DFT results

Calculations on Nb substituting for Ru in RuAl2 (space group Fddd) (1 in 8) with r²SCAN+rVV10 yield a ΔE_sub of 2.97 eV.
Calculations on La substituting for Nb in beta-Nb2C (space group P-31m) (1 in 18) with r²SCAN+SOC yield a DOS within ~0.4 eV of E_F of 0.535 states/eV per atom.
Calculations on Ga₂MgTe₄ (space group I4̄2m) with MACE-MPA-0 (machine-learned potential) yield an atomic volume of 33.1 Å³/atom.
With optPBE-vdW, we obtain for a (112̄0) slab of AlCuNiZr (space group P6̄m2) (6.2 Å film) a DOS within ~0.2 eV of E_F of 0.889 states/eV per atom.
With MEAM (force field), we obtain for Cr₃Fe (space group R3̄m) an elastic constant C44 of 87.48 GPa, a ν_VRH of 0.288, a polycrystalline longitudinal sound velocity of 6.674 km s⁻¹, an aggregate shear-wave velocity V_S of 3.642 km s⁻¹ and a Debye temperature from elastic constants of 530.3 K.
Calculations on Mn substituting for Rh in CaRhN (space group P42/mmc) (1 in 8) with HSE (remark: doubtful: it includes the strain energy of another functional's geometry) yield a ΔE_sub of -0.39 eV.
With HSE, we obtain for a (101̄0) slab of CaSn₂Te₃ (space group P3̄m1) (15.4 Å film) an avg. NN distance r_NN of 3.016 Å, a film thickness (nucleus to nucleus) of 14.46 Å and a smallest interatomic separation of 2.820 Å.
Calculations on Te substituting for I (site 3 of 3) in W2O3I4 (space group P-1) (1 in 16) with rVV10 (remark: doubtful: the moment doesn't fit the electron count, so bands are partly filled on this k-mesh) yield a total spin moment m_s of the cell of 0.552 μ_B and a maximum local spin moment of 0.049 μ_B.
Calculations on a (010) slab of BaSn₅Te₆ (space group C2/m) (13.6 Å film) with rev-vdW-DF2 yield a valence band maximum below the vacuum level of 4.83 eV.
Calculations on a (001) slab of Au₆La (space group C2/c) (8.9 Å film) with r²SCAN yield a surface energy of 0.91 J m⁻².
With WC, we obtain for BaGe₃Rh (space group I4mm) a DOS within ~0.2 eV of E_F of 0.387 states/eV per atom.
Calculations on NbS₈Se₂Sn₄ (space group P3̄m1) with DFT-LDA yield a DOS within ~0.4 eV of E_F of 0.188 states/eV per atom.
With r²SCAN+SOC, we obtain for a neutral lanthanum vacancy defect (Vac_La) (13-fold site) in La₂PtRhZn₄ (space group Amm2) (32-atom cell) a DOS within ~0.4 eV of E_F of 0.463 states/eV per atom.
As measured, bulk CuTa2O6 (phase not stated) has a band gap of 2.4 eV. Calculations on a (100) slab of CuTa₂O₆ (copper(II) tantalate) (space group P1̄) (14.6 Å film) with r²SCAN (remark: not the ground state) yield a calculated energy gap of 1.17 eV.
With r²SCAN, we obtain for strontium replacing calcium (Sr_Ca) in Au₂CaMg₄ (space group P4₂/mnm) (1 in 4) a DOS within ~0.4 eV of E_F of 0.382 states/eV per atom.
Calculations on a neutral iridium-on-cobalt antisite (Ir_Co) (site 2 of 5) in Co₁₄IrNi (space group P4/mmm) (32-atom cell, from the pure elements) with GGA-PBEsol yield a formation energy of 0.31 eV.